r2SCAN+rVV10 run on Sr-doped tetragonal (P42/nmc) ZrO2 with Sr on 6.25% of cation sites and compensating vacancies on 3.12% of O sites, lattice-matched to the polar phase's (111) plane under 0% biaxial strain, own minimum-energy orientation, cation disorder from a single Zr30Sr2O62 SQS finished: density = 5.949 g/cm³, effective polar phonon frequency = 224 cm-1
r2SCAN+rVV10 run on polar o-Hf0.5Zr0.5O2 with 6.25% of the cations replaced by Gd and 1.56% of the O sites left vacant as compensation, (001) film, biaxial strain ε = +3%, one quasi-random cation arrangement in a Hf15Zr15Gd2O63 cell finished: density = 7.864 g/cm³, effective polar phonon frequency = 267 cm-1
r2SCAN+rVV10 run on wurtzite-structure AlN containing 25 at.% calcium and 25 at.% hafnium relative to total cations, fully relaxed Al24Ca12Hf12N48 supercell, one special quasi-random structure finished: density = 5.252 g/cm³, effective polar phonon frequency (perpendicular to c) = 522 cm-1, effective polar phonon frequency (along c) = 421 cm-1
rev-vdW-DF2 run on solid Hf(C13H21)(C7H7) (C13H21 has SMILES CC(C)(C)c1cc[c-](C(C)(C)C)c1, C7H7 has SMILES C1=CC=C[CH-]C=C1), molecular crystal, P21/c symmetry, primitive-cell Z = 4, hypothetical structure with the Zr analogue as template finished: density = 1.747 g/cm³, lattice constant along the unique axis = 9.881 Å
rev-vdW-DF2 run on solid Ru(C12H13)(C5Me5) (C12H13 has SMILES CC1(C)C=CC=C2C=CC=C[C-]21), molecular crystal, sp. gr. P21/c, Z(primitive) = 4 finished: density = 1.459 g/cm³, lattice constant along the unique axis = 8.475 Å
r2SCAN+rVV10 run on polar o-HfO2 with 6.25% of the cations replaced by Nd and 1.56% of the O sites left vacant as compensation, fully relaxed Hf30Nd2O63 supercell, one special quasi-random structure finished: density = 10.249 g/cm³, effective polar phonon frequency = 300 cm-1
r2SCAN+rVV10 run on polar Pca2₁ phase of Hf0.5Zr0.5O2 with 3.12 cat.% C, fully relaxed Zr16Hf15CO64 supercell, one special quasi-random structure finished: density = 8.001 g/cm³, effective polar phonon frequency = 314 cm-1
r2SCAN+rVV10 run on monoclinic (P21/c) ZrO2 with Al on 6.25% of the cation sites and V on 6.25% of the cation sites, stress-free, one quasi-random Zr28Al2V2O64 cell finished: density = 5.597 g/cm³, effective polar phonon frequency = 336 cm-1